First-principles data

When the (10-10) surface of CsKNa2Te2 (P-3m1) (18.5 Å film) is calculated with mBEEF, the CBM depth below vacuum is 2.72 eV.

When Sr substituting for Ta in TaCo2Al (Fm-3m) (1 in 8) is calculated with PET-OMat-S (machine-learned potential), the substitutional energy is 2.84 eV.